First-principles data

Q: What does HSE06 on r2SCAN geometries give for an O atom (bonded to 1 In, 2 Ga and 1 Zn; 2.90 Å from the defect) at an O vacancy (charge +2; the missing O was bonded to 1 In, 1 Ga and 1 Zn; nearest metals Zn at 2.0 Å, Ga at 2.3 Å, In at 2.5 Å, Ga at 3.1 Å and Ga at 3.3 Å) in amorphous InGaZnO4 (remark: such values missed their lab check; a learned potential made the glass)?
A: The C_Q(¹⁷O) is -3.74 MHz.